DFT results

crystal & case & method & remark & dissociation energy at 0 K [eV] \\
\hline
the gas-phase dissociation TiCp2Me⁺ → TiCpMe + Cp⁺ & - & ωB97M-V//ωB97X-D3(BJ) & not checked against measurements & 5.85 \\
gas-phase dissociation CuCl(py)⁺ → Cu(py) + Cl⁺ & py: pyridine & ωB97M-V//ωB97X-D3(BJ) & not checked against measurements; the double hybrid and the other functionals disagree & 9.59 \\
removal of one neutral oxygen atom from a free, rearranged CoOCl$_{2}$⁺ ion to leave CoCl$_{2}$⁺ & - & ωB97M-V//ωB97X-D3(BJ) & not checked against measurements; unsure, as CCSD(T) disagrees & 1.74 \\
reaction GeHF$_{2}$Cl⁺(g) → GeHFCl⁺(g) + F(g) & - & ωB97M-V//ωB97X-D3(BJ) & not checked against measurements & 1.83 \\